According to r²SCAN+rVV10, the reaction O-H* + O-La(C5H5)2* → (O)2La(C5H5)* + CpH (later ligand exchange; following O-H* + LaCp3 → O-La(C5H5)2* + CpH; the grafted La is bonded to one O and two OH of the surface) on hydroxylated h-La2O3(0001) with 10.0 OH/nm² (1.20 nm² cell) has a d(H–C) at the TS (bond formed) of 1.20 angstrom, a d(La–O) at the TS (bond formed) of 2.45 angstrom, a transition-state interatomic distance of the O–H bond broken in the reaction of 1.56 angstrom, a length of the shortest of 5 scissile La–C bonds in the TS geometry of 3.24 angstrom, a length of the longest of 5 scissile La–C bonds in the TS geometry of 3.44 angstrom and a lower bound on the TS imaginary frequency of 222 cm^-1.
According to r²SCAN+rVV10, the reaction O-H* + (O)2InMe* → (O)3In* + CH4 (later ligand exchange; following O-H* + InMe3 → O-InMe2* + CH4 and then O-H* + O-InMe2* → (O)2InMe* + CH4; the grafted In is bonded to two O and one OH of the surface) on α-Al2O3(0001) hydroxylated to 15.3 bridging OH/nm² (1.37 nm² cell) has a TS bond length of the new H-C bond of 1.34 angstrom, a saddle-point distance R(O···H) of the bond broken in the reaction of 1.34 angstrom, a saddle-point distance R(In···C) of the bond broken in the reaction of 2.40 angstrom and a TS imaginary frequency (lower bound) of 1317 cm^-1.
According to r²SCAN+rVV10, the reaction O-AlMe(OiPr)* + H2 → O-AlH(OiPr)* + CH4 (co-reactant's ligand exchange; following O-H* + AlMe2(OiPr) → O-AlMe(OiPr)* + CH4; the grafted Al is bonded to one O and one OH of the surface) on (101)-oriented alpha-cristobalite SiO2 with a silanol number of 4.9 OH/nm2 (all single silanols) (1.63 nm² cell) has a TS bond length of the new H-C bond of 1.38 angstrom, a TS bond length of the new Al-H bond of 1.74 angstrom, a H-H distance at the transition state (a bond that the reaction breaks) of 1.14 Å, a saddle-point distance R(Al···C) of the bond broken in the reaction of 2.20 angstrom and a TS imaginary frequency (lower bound) of 1242 cm^-1.
According to r²SCAN+rVV10, the reaction O-H* + InEt3 → O-InEt2* + C2H6 (first ligand exchange) on amorphous InGaZnO4 with 6.9 OH per nm² (1.16 nm² cell) (remark: one patch of a glass that a learned potential made) has a TS bond length of the new H-C bond of 1.40 angstrom, a TS bond length of the new In-O bond of 3.07 angstrom, a saddle-point distance R(O···H) of the bond broken in the reaction of 1.23 angstrom, a saddle-point distance R(In···C) of the bond broken in the reaction of 2.45 angstrom and a TS imaginary frequency (lower bound) of 1043 cm^-1.
At the r²SCAN+rVV10 level, the reaction O-H* + ZnEt2 → O-ZnEt* + C2H6 (first ligand exchange) on hydroxylated monoclinic HfO2(-111) with 2.3 terminal OH, 2.3 bridging OH and 2.3 H2O per nm² (1.31 nm² cell) (remark: other bonds change too) shows a d(H–C) at the TS (bond formed) of 1.45 angstrom, a d(Zn–O) at the TS (bond formed) of 2.05 angstrom, a transition-state interatomic distance of the O–H bond broken in the reaction of 1.21 angstrom, a transition-state interatomic distance of the Zn–C bond broken in the reaction of 2.13 angstrom and a lower bound on the TS imaginary frequency of 966 cm^-1.